Calculated properties

Rb2TlSbO4 (I-4) by r2SCAN+SOC => valence spin splitting 0.00 meV, conduction spin splitting 310 meV
Ruddlesden–Popper K2La2Ti3O10 by r2SCAN+SOC => valence spin splitting 0.00 meV, valence spin splitting coefficient α 0.00 eV Å, conduction spin splitting 0.00 meV, conduction spin splitting coefficient α 0.00 eV Å
LiMo6Cl13 (P-1) by r2SCAN+SOC => valence spin splitting 0.00 meV, valence spin splitting coefficient α 0.00 eV Å, conduction spin splitting 0.00 meV, conduction spin splitting coefficient α 0.00 eV Å
K3Pb2PaO6 (P-3m1) by r2SCAN+SOC => valence spin splitting 0.00 meV, valence spin splitting coefficient α 0.00 eV Å, conduction spin splitting 0.00 meV, conduction spin splitting coefficient α 0.00 eV Å